DFT results

1. ordered W0.5Mo0.5C [P-3m1], boron substitutional on carbon, 1/18 substitution: DFT (LDA) density of states within about 0.4 eV of the Fermi energy 0.339 states/eV per atom
2. ZnSnO3 [P-1], Al substituting for Sn, 1 in 6: vdW-DF calculated largest energy gap near the Fermi level 1.020 eV, calculated highest occupied to lowest unoccupied eigenvalue gap 0.053 eV; vs measured: ZnSnO3 (phase not stated): band gap 3.5 eV (1e+20 carriers per cm³)